rhombohedral Co₂FePdSe₆ (space group R3, No. 146) by DFT-r2SCAN → heat of formation -0.25 eV atom⁻¹
Ba2PtAu2 (space group C2/m) by DFT-r2SCAN → heat of formation -0.81 eV atom⁻¹
triclinic C₁₉H₁₆N₂O (space group P1̄, No. 2) by r2SCAN+rVV10 → heat of formation -0.03 eV atom⁻¹
Cs3MnF5 (space group I4/mcm) by r2SCAN+U → heat of formation -2.91 eV atom⁻¹
tetragonal Ca₂Au₃Ga₄Al (space group P4̄m2, No. 115) by DFT-r2SCAN → heat of formation -0.59 eV atom⁻¹
triclinic C₄H₆N₂O₄S (space group P1̄, No. 2) by r2SCAN+rVV10 → heat of formation -0.52 eV atom⁻¹
V2CuGa (space group P4/mmm) by DFT-r2SCAN → heat of formation -0.23 eV atom⁻¹
rhombohedral SrNi₂V₂O₈ (space group R3̄, No. 148) by r2SCAN+U → heat of formation -2.27 eV atom⁻¹
monoclinic C₁₀H₁₆Cl₂N₂O₄ (space group P2₁/c, No. 14) by r2SCAN+rVV10 → heat of formation -0.36 eV atom⁻¹
monoclinic Sc₄SiSe₂S (space group P2/m, No. 10) by DFT-r2SCAN → heat of formation -1.68 eV atom⁻¹
monoclinic NaPbCu₂Br₆ (space group C2/c, No. 15) by r2SCAN+U+rVV10 → heat of formation -0.85 eV atom⁻¹
tetragonal Sr₂SeF₂ (space group I4/mmm, No. 139) by DFT-r2SCAN → heat of formation -3.44 eV atom⁻¹
ZrTiFe2 (space group P4/mmm) by DFT-r2SCAN → heat of formation -0.08 eV atom⁻¹
triclinic Li₂CuPuCl₈ (space group P1̄, No. 2) by r2SCAN+U+rVV10 → heat of formation -1.68 eV atom⁻¹
hexagonal Zr₂BBi (space group P6₃/mmc, No. 194) by DFT-r2SCAN → heat of formation -0.64 eV atom⁻¹
Ni4Zn3Al (space group P4/mmm) by DFT-r2SCAN → heat of formation -0.36 eV atom⁻¹
tetragonal Cu₄OF₆ (space group P4₂/nmc, No. 137) by r2SCAN+U → heat of formation -1.65 eV atom⁻¹
monoclinic Sr₂PtCl₈ (space group C2/m, No. 12) by r2SCAN+rVV10 → heat of formation -1.85 eV atom⁻¹
orthorhombic MgSb (space group Pbca, No. 61) by r2SCAN+rVV10 → heat of formation -0.37 eV atom⁻¹
Fe2(HPO3)F2 (space group Pnma) by r2SCAN+U → heat of formation -2.04 eV atom⁻¹
Ba4Sc3UO12 (space group Im-3m) by DFT-r2SCAN → heat of formation -3.39 eV atom⁻¹
hexagonal CsK₄CuAs₂ (space group P6₃/mmc, No. 194) by r2SCAN+rVV10 → heat of formation -0.46 eV atom⁻¹
tetragonal YIr₂Ga₂ (space group I4/mmm, No. 139) by DFT-r2SCAN → heat of formation -0.80 eV atom⁻¹
monoclinic Cu₃Te₄ (space group C2/m, No. 12) by r2SCAN+rVV10 → heat of formation -0.02 eV atom⁻¹